Crystal; Symmetry; Method; Remark; ΔE_mix vs. Cm Sn4Se3S5 and Cm Hf4Se3S5 [meV per atom]
monoclinic Hf2Sn2Se3S5; Cm; B3LYP; doubtful: it includes the strain energy of another functional's geometry; 32.00